First-principles data

HSE06 on r2SCAN geometries gives an In atom (neighbours O at 2.11, 2.12, 2.13 and 2.26 Å; nearest metal In at 3.05 Å; 2.15 Å from the defect) with the most spin in its sphere at an O vacancy (charge +1; the missing O was bonded to 2 In and 1 Ga; nearest metals In at 1.9 Å, In at 2.2 Å, Ga at 2.9 Å, Ga at 3.2 Å and Zn at 3.2 Å) in low-density a-InGaZnO$_{4}$ model with ρ = 5.53 g·cm⁻³ (remark: not checked against measurements; a learned potential made the glass; this method's Ga and In couplings were 30 to 70% too small in two measured radicals; the isotropic part lacks core polarization; this form is never the stable one in HSE06) an isotropic ¹¹⁵In HFCC of 2629 MHz, a smallest-magnitude eigenvalue of the In-115 hyperfine matrix of 2557 MHz, an A$_{mid}$(¹¹⁵In) (hyperfine principal value of intermediate magnitude) of 2560 MHz and a ¹¹⁵In hyperfine coupling tensor principal component (largest in magnitude) of 2769 MHz.